DFT results

We ran SCAN on ScH2F in #123 and found that its hole mass (harmonic mean over directions) is 0.676 m_e.

We ran MS2 on K2NiF4-type Sr2ZrO4 (at a pressure of 8 GPa) and found that its hole mass (harmonic mean over directions) is 1.465 m_e.

We ran LDA on Bi2O3 in #227 and found that its hole mass (harmonic mean over directions) is 2.308 m_e.

When ordered In0.75Ga0.25Se in #156 (-1% axial strain in the [1-100] direction) is calculated with PBE+D3(BJ), the hole mass (harmonic mean over directions) is 0.138 m_e, the energy relative to the unstrained cell is 0.520 meV/atom and the uniaxial stress, positive in tension is -0.586 GPa.

We ran PBEsol on SnSi2Ge3 in #44 (-2% axial strain in the [010] direction) (remark: doubtful: the gap is so narrow that the bands may be inverted) and found that its hole mass (harmonic mean over directions) is 0.093 m_e.

When a 2D sheet of NaSbSeTe (+2.4% uniaxial strain along the shortest lattice vector, other dimensions fixed) is calculated with RPBE, the hole mass (harmonic mean over directions) is 0.297 m_e, the energy relative to the unstrained cell is 2.788 meV/atom and the uniaxial stress, positive in tension is 1.482 N/m.

When ordered In0.25Ga0.75Se0.625S0.375 in #156 (-1.6% axial strain in the [11-20] direction) is calculated with PBE+D3(BJ), the hole mass (harmonic mean over directions) is 0.289 m_e, the energy relative to the unstrained cell is 1.706 meV/atom and the uniaxial stress, positive in tension is -1.352 GPa.

We ran WC on Sc2HfO5 in #36 (-3.6% axial strain in the [100] direction) (remark: doubtful) and found that its hole mass (harmonic mean over directions) is 1.186 m_e.

We ran mBJ on Al2O3 in #148 (-1.5% (0001) biaxial strain) (remark: doubtful) and found that its hole mass (harmonic mean over directions) is 2.417 m_e.

When rutile SnO2 in #136 is calculated with RPBE, the hole mass (harmonic mean over directions) is 1.511 m_e.

When ordered PbHf0.5Zr0.5O3 in #123 (constrained to the Pb2HfTiO6 lattice) is calculated with PBEsol, the hole mass (harmonic mean over directions) is 0.405 m_e.

When YScB2O6 in R-3 is calculated with r2SCAN, the hole mass (harmonic mean over directions) is 1.685 m_e.

We ran r²SCAN+D3(BJ) on GaAl6N7 in #160 (-1.5% (0001) biaxial strain) and found that its hole mass (harmonic mean over directions) is 0.716 m_e.

When K2TaAsO6 in #225 is calculated with PBEsol (remark: doubtful), the hole mass (harmonic mean over directions) is 1.320 m_e.

When ordered Ba0.5Ca0.5ZrO3 in #123 is calculated with WC (remark: doubtful), the hole mass (harmonic mean over directions) is 1.235 m_e.

When a 2D sheet of ZnPb2O3 is calculated with r²SCAN+rVV10 (remark: doubtful), the hole mass (harmonic mean over directions) is 0.800 m_e.

We ran PBEsol on Pb2CuTeO6 in #87 (remark: doubtful: the gap is so narrow that the bands may be inverted) and found that its hole mass (harmonic mean over directions) is 1.123 m_e.

We ran vdW-DF-cx on GeBi2Sb2S7 in #156 and found that its hole mass (harmonic mean over directions) is 0.385 m_e.

We ran vdW-DF-C09 on ordered WS0.5Se1.5 in #156 (-1.5% axial strain in the [1-100] direction) and found that its hole mass (harmonic mean over directions) is 0.811 m_e, its energy relative to the unstrained cell is 2.778 meV/atom and its uniaxial stress, positive in tension is -3.058 GPa.

We ran LDA on ordered Na0.5Li0.5Ta0.5Nb0.5O3 in #146 and found that its hole mass (harmonic mean over directions) is 2.843 m_e.

We ran AM05 on defect chalcopyrite ZnGa2S4 (+1% (001) biaxial strain) and found that its hole mass (harmonic mean over directions) is 0.466 m_e, its energy relative to the unstrained cell is 0.786 meV/atom and its mean in-plane stress, positive in tension is 0.648 GPa.

We ran PBE on CsTlCl3 in #225 (-1% axial strain in the [111] direction) and found that its hole mass (harmonic mean over directions) is 0.649 m_e, its energy relative to the unstrained cell is 0.090 meV/atom and its uniaxial stress, positive in tension is -0.084 GPa.

When Ge4S2SeTe in Cm (-1.5% uniaxial strain along [001]) is calculated with RPBE (remark: doubtful: it relaxed to a cell whose proportions differ from the given one's by over 8%), the hole mass (harmonic mean over directions) is 0.590 m_e, the energy relative to the unstrained cell is 1.126 meV/atom and the uniaxial stress, positive in tension is -0.658 GPa.

When Sc2GaAlO6 in Cm (at 7.5 GPa) is calculated with PBE (remark: doubtful), the hole mass (harmonic mean over directions) is 5.296 m_e.